1. cesium neptunium tin sulfide (Cs₂NpSnS₄) in No. 10: r2SCAN+rVV10 E(VB) − E(VB−1) in the spin channel of the valence-band maximum 0.52 eV
2. MgCrSF₅ in No. 2: r2SCAN+U E(VB) − E(VB−1) in the spin channel of the valence-band maximum 0.75 eV
3. Na3SrEu2BiSb2 in Amm2: r2SCAN+rVV10 E(VB) − E(VB−1) in the spin channel of the valence-band maximum 0.02 eV
4. sodium iron indium oxide (Na₂FeInO₄) in No. 10: r2SCAN+U E(VB) − E(VB−1) in the spin channel of the valence-band maximum 0.22 eV
5. sodium iron aluminum oxide (Na₄Fe₃AlO₈) in No. 1: r2SCAN+U E(VB) − E(VB−1) in the spin channel of the valence-band maximum 0.02 eV
6. triple perovskite NaBa₃Ir₂O₉ in No. 194: DFT-r2SCAN E(VB) − E(VB−1) in the spin channel of the valence-band maximum 0.16 eV
7. calcium palladium niobium oxide (Ca₂PdNbO₆) in No. 11: DFT-r2SCAN E(VB) − E(VB−1) in the spin channel of the valence-band maximum 0.00 eV
8. La₃Ti₃O₈Se₂ in No. 11: r2SCAN+U E(VB) − E(VB−1) in the spin channel of the valence-band maximum 0.21 eV
9. strontium manganese indium bromide (SrMnInBr₅) in No. 15: r2SCAN+U+rVV10 E(VB) − E(VB−1) in the spin channel of the valence-band maximum 0.11 eV
10. Na2AgF4 in P21/c: DFT-r2SCAN E(VB) − E(VB−1) in the spin channel of the valence-band maximum 0.00 eV
11. CsBe2UCl8 in R-3: r2SCAN+U E(VB) − E(VB−1) in the spin channel of the valence-band maximum 0.00 eV, absolute energy difference between the majority- and minority-spin VBMs 1.96 eV
12. Ni₃OF₅ in No. 38: r2SCAN+U E(VB) − E(VB−1) in the spin channel of the valence-band maximum 0.15 eV
13. Tl2MgNpS4 in P2/m: r2SCAN+rVV10 E(VB) − E(VB−1) in the spin channel of the valence-band maximum 0.14 eV
14. sodium gadolinium terbium oxide (Na₂GdTbO₄) in No. 119: DFT-r2SCAN E(VB) − E(VB−1) in the spin channel of the valence-band maximum 0.00 eV
15. Sr2UZrO6 in P21/c: r2SCAN+U E(VB) − E(VB−1) in the spin channel of the valence-band maximum 0.34 eV
16. Cs2PbCuF6 in Fm-3m: DFT-r2SCAN E(VB) − E(VB−1) in the spin channel of the valence-band maximum 0.51 eV
17. Ra4Mn3AmO12 in R-3m: r2SCAN+U E(VB) − E(VB−1) in the spin channel of the valence-band maximum 0.00 eV
18. indium chromium fluoride (In₂Cr₃F₈) in No. 2: r2SCAN+U+rVV10 E(VB) − E(VB−1) in the spin channel of the valence-band maximum 0.51 eV
19. lithium bismuth neptunium sulfide (LiBiNpS₄) in No. 74: r2SCAN+rVV10 E(VB) − E(VB−1) in the spin channel of the valence-band maximum 0.36 eV
20. calcium manganese tin bromide (CaMnSn₂Br₈) in No. 10: r2SCAN+U+rVV10 E(VB) − E(VB−1) in the spin channel of the valence-band maximum 0.05 eV
21. cesium gold iodide (Cs₂AuI₄) in No. 123: r2SCAN+rVV10 E(VB) − E(VB−1) in the spin channel of the valence-band maximum 1.18 eV
22. CaLaCuGaO₅ in No. 8: DFT-r2SCAN E(VB) − E(VB−1) in the spin channel of the valence-band maximum 0.62 eV
23. lithium iron titanium oxide (Li₂FeTiO₄) in No. 9: r2SCAN+U E(VB) − E(VB−1) in the spin channel of the valence-band maximum 0.00 eV
24. KFe₃(HAsO₄)₂(AsO₄)₂ in No. 15: r2SCAN+U E(VB) − E(VB−1) in the spin channel of the valence-band maximum 0.01 eV
25. Cs2RbNpCl6 in P21/c: r2SCAN+rVV10 E(VB) − E(VB−1) in the spin channel of the valence-band maximum 0.00 eV
26. radium nickel osmium oxide (RaNiOsO₆) in No. 149: r2SCAN+U E(VB) − E(VB−1) in the spin channel of the valence-band maximum 0.01 eV
27. bismuth manganese selenide (Bi₂MnSe₄) in No. 12: r2SCAN+rVV10 E(VB) − E(VB−1) in the spin channel of the valence-band maximum 0.01 eV
28. nickel gallium sulfide (NiGa₂S₄) in No. 5: DFT-r2SCAN E(VB) − E(VB−1) in the spin channel of the valence-band maximum 0.16 eV
29. SrMnTaO5 in C2/c: r2SCAN+U E(VB) − E(VB−1) in the spin channel of the valence-band maximum 0.11 eV
30. BaCo(PO4)2 in C2/m: r2SCAN+U E(VB) − E(VB−1) in the spin channel of the valence-band maximum 0.03 eV
31. calcium neptunium oxide (CaNp₄O₁₂) in No. 12: DFT-r2SCAN E(VB) − E(VB−1) in the spin channel of the valence-band maximum 0.00 eV
32. MnSeO₄ in No. 62: r2SCAN+U E(VB) − E(VB−1) in the spin channel of the valence-band maximum 0.05 eV